Computed values

Calculations on S substituting for Ru at the coincidence interface of RuAl(110) with Ti-terminated TiN(111) (one solute atom per 1.64 nm², matched at 13:21 surface cells, rotated by 11.3°, TiN strained by 1.7% and -1.2%) with r2SCAN (remark: not checked against measurements; an idealized interface, with no sites tried inside the TiN; the conductor would break within itself first) yield an E_seg,FS (substitutional site in bulk RuAl, solute on the RuAl fracture surface, negative if favourable) of -2.83 eV.
With r2SCAN, we obtain for Si substituting for Ru at the coincidence interface of RuAl(110) with Si-terminated 3C-SiC(111) (one solute atom per 1.64 nm², matched at 13:20 surface cells, rotated by 16.1°, SiC strained by 0.8% and -1.3%) (remark: not checked against measurements; an idealized interface, with no sites tried inside the SiC; the host has moments that may be an artifact; includes a transfer of charge that parted faces wouldn't have) a ΔE_seg (substitutional site in bulk RuAl → SiC fracture surface, < 0 if bound) of -0.64 eV.